Calculated properties

gas-phase reaction Si(iPr)F3 → SiHF3 + propene by ωB97M-V//PBE0-D3(BJ) in PySCF (remark: not checked against measurements) -> activation enthalpy at 298 K (one step) 346.7 kJ/mol
the Σ7 (111) twist grain boundary in fcc Au by RPBE (remark: not checked against measurements) -> work of separation 0.93 J/m²
SiH adsorbed on Mo(111) by rev-vdW-DF2 -> net Bader charge on the adsorbate -0.57 e, work function change on adsorption (one adsorbate per 1.2 nm²) 0.12 eV, highest harmonic wavenumber of the adsorbate 1258 cm-1
first transition state for cleavage of the Si–Ge bond in the SiGe cluster model Si(GeH₃)₃-GeH₃ by HF₂⁻ in aqueous solution, 3 further explicit waters, etchant at 1 mol/L, associative path; at this point: Si-F forms and 2 H transfers by B3LYP-D4/C-PCM -> Si-Ge distance (bond to the leaving group) 2.392 Å, magnitude of the imaginary frequency 74 cm-1, Si-F distance (forming bond) 2.053 Å, angle between the forming bond and the bond to the leaving group 82 degrees
α-Al₂O₃, carbon incorporated on the aluminum sublattice (C_Al), neutral, 1 unpaired electron, C relaxed off the site, 1e20 defects/cm³ by HSE06 (partly with r²SCAN force constants) + T-matrix and Boltzmann transport (remark: the same calculation in r2SCAN missed its lab check; leaves out scattering by the defect's spin or reorientation) -> lattice thermal conductivity at 300 K (perpendicular to c) 31.0 W/(m K), lattice thermal conductivity at 300 K (along c) 31.8 W/(m K)
borophosphosilicate glass (Si₂₈B₆P₄O₇₅, B:P:Si = 3:2:14), reaction P=O + HF → P(F)-OH of one molecule with one P=O bond, mean over 3 typical bonds by r²SCAN+rVV10 (remark: this method missed its lab check on reaction energies; the glass is a bond-switching model) -> reaction energy (from the free gas and the empty glass, negative if favourable) -0.28 eV
gaseous TiMeF3⁻, doublet, anion of: trifluoro(methyl)titanium by ωB97X-D3(BJ) -> Ti-C distance 2.165 Å, shortest Ti-F distance (center to ligand) 1.861 Å, longest Ti-F distance (center to ligand) 1.882 Å, smallest C-Ti-F angle 102 degrees, largest C-Ti-F angle 115 degrees, smallest F-Ti-F angle 106 degrees
isolated Ir adatom on the bare NiAl(110) surface by RPBE (remark: the same calculation in r2SCAN+rVV10 missed its lab check on metal adatoms) -> adsorption energy from the free atom (negative if bound) -4.952 eV
gaseous hexane, C atom (bonded to 2 H and 2 C; the lower in binding energy of 2 such; one of 2 alike), isolated molecule by PBEsol ΔSCF on r²SCAN+rVV10 geometries -> core-level C 1s binding energy (from the vacuum level, calibrated to one measured line) 290.33 eV, core-level C 1s binding-energy shift (relative to C bonded to 4 H in gaseous CH4) -0.51 eV
zinc-blende AlAs (space group F-43m), Zr on Al's site by DD-RSH-CAM (remark: this method missed its lab check on levels) -> emission width at 300 K (hole capture at charge 0) 0.21 eV
amorphous HfO₂ surface with an OH density of 6.7 nm⁻², tetrakis(dimethylamido)hafnium adsorbed on a full inhibitor layer of methoxytrimethylsilane (bound by SiMe3(OMe) + H* → SiC3H9* + CH4O; 2.5 per nm²), less one molecule per cell,, 1.19 nm² cell by HSE06-D3(BJ)//r²SCAN+rVV10 (remark: not checked against measurements; one patch of a glass that a learned potential made) -> molecular adsorption energy (negative if bound) -1.19 eV
an O vacancy near the interface of amorphous HfO2 on amorphous In3GaZn2O8, 3.9 Å into the amorphous In3GaZn2O8 from interface 2, at a site bonded to 4 In, Fermi level at the VBM of amorphous In3GaZn2O8, against O2 molecules by HISS (remark: one site in one model; not checked against measurements) -> formation energy (charge +1) 2.36 eV, formation energy (charge 0) 4.09 eV
underdense amorphous InGaZnO₄ of density 4.75 g/cm³, O atom (bonded to 2 In and 1 Zn; 3.42 Å from the defect) at an O vacancy holding one H (charge +1; as H on metal; the missing O was bonded to 2 In and 1 Ga; nearest metals Ga at 1.7 Å, In at 2.1 Å, Zn at 3.3 Å, In at 3.4 Å and In at 3.6 Å) by DFT (r2SCAN) (remark: not checked against measurements; a learned potential made the glass; includes a lasting rearrangement of the glass; without the cell's charged background, about 0.2 eV higher per unit of positive charge; with the core hole its sign may differ) -> initial-state O 1s binding-energy shift (relative to its element's mean in the defect-free film) -0.01 eV, initial-state O 1s binding-energy shift (relative to the same atom without the defect) 0.37 eV
germanium-doped wurtzite ZnO (4.17% of the cation sites) with 4.17% compensating cation vacancies, stress-free, one quasi-random Zn44Ge2O48 cell, single domain by r²SCAN+rVV10 (remark: this method missed its lab check) -> piezoelectric constant d33 13.9 pm/V, piezoelectric constant d31 -6.9 pm/V, piezoelectric constant d15 -14.6 pm/V, piezoelectric constant d33,f of a clamped film (along c) 6.86 pm/V
orthorhombic TiSi₂ (space group #70), palladium incorporated on the titanium sublattice (Pd_Ti) by DFT (r2SCAN) -> Bader charge of Pd -0.63 e, magnetic moment of Pd 0.0 μB, relaxation volume -0.6 Å³, shortest Pd-Si distance 2.57 Å, shortest Pd-Ti distance 3.21 Å
hydrogen interstitial defect in amorphous In-Ga-Zn oxide of metal composition In:Ga:Zn = 5:1:6, mean over sites by HSE06 (relaxed in HSE06) (remark: a learned potential made the glass; not checked against measurements; in r2SCAN it would probably ionise first at some sites) -> lowest single-hop barrier (charge -1, H moves among the metals) 0.80 eV
O vacancy near the interface of Hf₀.₅Zr₀.₅O₂/SiO₂ on Si(001), 4.6 Å into the amorphous Hf0.5Zr0.5O2 from interface 2, the first interface of SiO2 with Hf0.5Zr0.5O2, total charge +1, reaction: H in the O vacancy → the vacancy + H on a nearby anion by DFT (r2SCAN) (remark: one path at one site in one model; an end point may not be fully relaxed; the reactants have a lower arrangement; not checked against measurements) -> forward barrier 1.89 eV
gas-phase reaction MoCl5 + cyclo[NHSiH2NHSiH2] → Mo(cyclo[NSiH2NHSiH2])Cl4 + HCl, second reactant: a molecular model of a silazane ring of two Si; surface modeled: silicon nitride by r²SCAN-D4//ωB97X-D3(BJ) (remark: not checked against measurements; a structure keeps a stray imaginary mode) -> activation enthalpy at 298 K (from separated reactants, doublet path) -14.7 kJ/mol
the gas-phase ion-pair formation e⁻ + ZrCl2(OH)2 → ZrCl(OH)2⁺ + Cl⁻ + e⁻ by CCSD(T)//ωB97X-D3(BJ) (remark: not checked against measurements) -> thermochemical threshold energy at 0 K 8.44 eV
the gas-phase dissociative electron attachment e⁻ + CCl3O → CCl3 + O⁻, parent molecule: trichloromethoxy radical by PBE0-D3(BJ)//ωB97X-D3(BJ) (remark: not checked against measurements) -> thermochemical threshold energy at 0 K 2.26 eV
gaseous IrCl(PF3)2, name: chlorobis(trifluorophosphine)iridium by ωB97M-V//ωB97X-D3(BJ) -> Ir 5d share of the orbital emptied by vertical ionization 77 %, Ir 6s share of the orbital emptied by vertical ionization 18 %, root-mean-square radius of the orbital emptied by vertical ionization 1.3 Å
normal Si-O bond near the amorphous SiO₂/amorphous InGaZnO₄ interface (model 2), 2.1 Å into the amorphous SiO2 from interface 1, total charge 0, reaction: Si-O + H2 → Si-H + H-O by r²SCAN + transition-state theory with a kT/h prefactor (remark: one path at one site in one model; may include a change elsewhere in the stack; the reactants have a lower arrangement; not checked against measurements) -> log10 of the zero-point-corrected forward rate per second (at 125 °C) -19.6, log10 of the zero-point-corrected forward rate per second (at 400 °C) -6.1
reaction Al(CH3CH(CH2)CH3)2(CH2CHCH2)* → Al(CH3CH(CH2)CH3)(CH2CHCH2)* + CH3CH(CH2)CH3* on Al/Co-terminated CoAl(110) by harmonic transition-state theory on optB88-vdW//rev-vdW-DF2 (remark: the same calculation in rev-vdW-DF2 missed its lab check on barriers; a bond is so stretched that an adsorbate may be little more than its pieces; the program warned about an electronic state) -> log10 of the forward rate constant in s⁻¹ (200 °C) 7.3, log10 of the forward rate constant in s⁻¹ (300 °C) 8.1, log10 of the forward rate constant in s⁻¹ (400 °C) 8.7
tetragonal Pt₅SiSb (space group #123), r2SCAN structure by r²SCAN + SOC + Boltzmann transport with a constant relaxation time (remark: the same calculation in r2SCAN missed its lab check on Hall coefficients for a constant mean free path) -> ordinary weak-field Hall coefficient at 295 K (negative if electron-like) (field along a) -2.98 ×10⁻¹⁰ m³/C, ordinary weak-field Hall coefficient at 295 K (negative if electron-like) (field along c) 2.34 ×10⁻¹⁰ m³/C, ordinary weak-field Hall coefficient at 295 K (negative if electron-like) (averaged over directions) -1.21 ×10⁻¹⁰ m³/C
gas-phase reaction Co(iPr-amd)2 + H2 → CoH(iPr-amd) + HiPr-amd, iPr-amd: N,N'-diisopropylacetamidinato by PBE0-D3(BJ) (remark: not checked against measurements; the saddle lies below the separated products; oxidative addition wasn't searched) -> activation enthalpy at 298 K (one step, from separated reactants) 54.8 kJ/mol, activation entropy at 298 K and 1 bar (one step, from separated reactants) -135 J/(mol K)
the reaction MoCp2(NH)* → MoCp(NH)* + (Cp)* on Mo/N-terminated β-Mo2N(001) by rev-vdW-DF2 (remark: the barrier may be far too high, as the path may not begin at the reactant's lowest pose) -> Mo-C distance in the transition state (breaking bond) 2.53 Å, magnitude of the transition state's imaginary frequency (rigid slab) 73 cm-1, net Bader charge on the adsorbate in the transition state -1.15 e, zero-point correction to the forward barrier -0.08 eV
amorphous In-Ga-Zn oxide (In:Ga:Zn = 2:1:1), Ga atom (with a share of the trapped electrons; neighbours O at 1.91, 1.94 and 2.02 Å; nearest metal Zn at 2.48 Å; 1.62 Å from the defect) at an O vacancy (charge 0; the missing O was bonded to 1 Ga and 2 Zn; nearest metals Ga at 1.6 Å, Zn at 1.6 Å, Zn at 2.8 Å, Zn at 3.0 Å and Zn at 3.3 Å) by LAK on r²SCAN geometries (remark: such values missed their lab check; a learned potential made the glass) -> quadrupole coupling C_Q of ⁷¹Ga -26.3 MHz, field-gradient asymmetry η 0.82
gas-phase dissociative electron attachment e⁻ + SnCl2(NMe2)2 → SnCl2(NMe2) + NMe2⁻ by PBE0-D3(BJ)//ωB97X-D3(BJ) (remark: not checked against measurements) -> thermochemical threshold energy at 0 K 1.55 eV
reactant-side complex (gas-phase oxidative addition, Pt(CH₃)₂(CO) + NH₃ → PtH(CH₃)₂(NH₂)(CO)), singlet by ωB97X-D3(BJ) -> N-H distance (bond that the reaction breaks) 1.02 Å, N-H Mayer bond order (bond that the reaction breaks) 0.97, Pt-N distance (bond that the reaction forms) 2.20 Å, Pt-N Mayer bond order (bond that the reaction forms) 0.38, Pt-H distance (bond that the reaction forms) 2.69 Å, Pt-H Mayer bond order (bond that the reaction forms) 0.00
amorphous SiO₂ (4.1 F nm⁻²), ligand transfer F* + Al(CH3)3 → CH3* + AlF(CH3)2, which hands CH3 to a top Si atom (originally bonded to 3 O and 1 F), 1.45 nm² cell by transition-state theory on r²SCAN+rVV10 (remark: this method missed its lab check on barriers; one patch of a glass that a learned potential made) -> log10 of the rate of crossing the barrier in s⁻¹ (from the gas at 1 Torr, per free site, 150 °C) -4.4, log10 of the rate of crossing the barrier in s⁻¹ (from the gas at 1 Torr, per free site, 250 °C) -3.7, log10 of the rate of crossing the barrier in s⁻¹ (from the gas at 1 Torr, per free site, 350 °C) -3.3, log10 of the rate constant of crossing the barrier in s⁻¹ (from the adsorbed state, 150 °C) 0.5, log10 of the rate constant of crossing the barrier in s⁻¹ (from the adsorbed state, 250 °C) 2.4, log10 of the rate constant of crossing the barrier in s⁻¹ (from the adsorbed state, 350 °C) 3.7
monoclinic WO₃ (space group #14), titanium interstitial defect (Tiᵢ) by DD-RSH-CAM (remark: a lower state may be missing; a less sure level; less sure for a partly filled d or f shell; this method missed its lab check) -> transition level above valence band (+4/+3) 3.44 eV, transition level below conduction band (+4/+3) 0.45 eV
wurtzite AlN (space group #186), tin incorporated on the aluminum sublattice (Sn_Al), charge -1 by DFT (r2SCAN) -> displacement of Sn from the lattice site 0.11 Å